r²SCAN gives HgSnSTe (C2/m, #12) (at the lattice parameters of PbSnSTe) a lowest optical phonon frequency at Γ (imaginary shown as negative) of -42.42 cm-1.

r²SCAN predicts that CdSn$_{3}$Se$_{4}$ (P4/mmm, #123) has a lowest optical phonon frequency at Γ (imaginary shown as negative) of -34.81 cm-1.

r²SCAN gives ScAgCd$_{2}$ (Fm-3m, #225) (at the lattice parameters of ScAgZn$_{2}$) a lowest optical phonon frequency at Γ (imaginary shown as negative) of 159.4 cm-1.

rVV10 predicts that NS$_{2}$O (P-1, #2) has a lowest optical phonon frequency at Γ (imaginary shown as negative) of 38.82 cm-1.

PET-OMat-S (machine-learned potential) gives ordered Ba$_{0.5}$Sr$_{0.5}$W$_{0.5}$Mo$_{0.5}$O$_{4}$ (I-4, #82) a lowest optical phonon frequency at Γ (imaginary shown as negative) of 71.98 cm-1.

PBEsol gives calcium chromate (I4$_{1}$/amd, #141) (at 10 gigapascals) a lowest optical phonon frequency at Γ (imaginary shown as negative) of -87.56 cm-1.

PBEsol+D3(BJ) gives CaMgAsCl (R-3m, #166) (remark: doubtful: it relaxed to a cell whose proportions differ from the given one's by over 8%) a lowest optical phonon frequency at Γ (imaginary shown as negative) of 83.68 cm-1.

PBEsol gives Sc6Ga2O (Fm-3m) a lowest optical phonon frequency at Γ (imaginary shown as negative) of 81.74 cm-1, an electron-phonon coupling constant λ of 0.417 and an electron MFP at 300 K of 3.356 nm.

PET-OMat-S (machine-learned potential) gives BeCuGe$_{2}$As$_{4}$ (I-42m, #121) a lowest optical phonon frequency at Γ (imaginary shown as negative) of 76.39 cm-1.

PBEsol predicts that MgHg$_{2}$Sn$_{2}$Se$_{5}$ (R3m, #160) has a lowest optical phonon frequency at Γ (imaginary shown as negative) of 22.42 cm-1.

PBEsol predicts that beta-cristobalite silica (I-42d, #122) (-1% strain applied along the [110] axis) has a lowest optical phonon frequency at Γ (imaginary shown as negative) of 131.3 cm-1, an average κ$_{L}$ at 300 K of 9.861 W/(m·K), a phonon thermal conductivity perpendicular to the c-axis at 300 K of 10.10 W/(m·K), a lattice thermal conductivity κ$_{L}$ along c at 300 K of 9.393 W/(m·K) and an average κ$_{L}$ at 300 K (isotopically pure) of 9.876 W/(m·K). When unstrained SiO2 (amorphous, fused silica) is measured, the thermal conductivity is 1.4 W/(m K) (bulk). When unstrained SiO2 (phase not stated) is measured, the thermal conductivity is 10.7 W/(m K) (single crystal, along c, 323 K). When unstrained SiO2 (α-quartz, P3121) is measured, the thermal conductivity is 6.2 W/(m K) (single crystal, in the basal plane, 293 K).

r2SCAN+D3(BJ) gives 2H-WSe2 (P63/mmc) a lowest optical phonon frequency at Γ (imaginary shown as negative) of 22.42 cm-1.